DFT (PBEsol) predicts that Zn replacing Al (Zn_Al) in WFe₄Al in F-43m, cubic (1-in-4 replacement) has a density of states within about 0.4 eV of the Fermi energy of 1.006 states/eV per atom, a near-EF spin polarization of -10.42 %, a total spin magnetic moment of the cell of 22.5 μB and a maximum local spin moment of 1.530 μB.

r2SCAN+SOC predicts that the (11-20) surface of La2AuZnSi2 in P-6m2 (10.6 Å film) has a density of states within about 0.2 eV of the Fermi energy of 0.607 states/eV per atom.

r2SCAN+rVV10 gives Fe replacing Co (Fe_Co) in Cu₂CoSiO₅ in C2/m, monoclinic (1-in-4 replacement) a total spin magnetic moment of the cell of 21 μB and a maximum local spin moment of 3.847 μB.

mBEEF gives Ba₈Sr₆Ir in R-3, rhombohedral (remark: doubtful: it includes the strain energy of another functional's geometry) a ΔHf of -0.07 eV atom⁻¹.